{"compound": "Ag2GeS2Se", "space_group": "Cmc21, #36", "system": "neutral Ag vacancy", "method": "r²SCAN+rVV10 with the RPA's correction", "RPA-corrected silver vacancy formation energy [eV]": 1.02}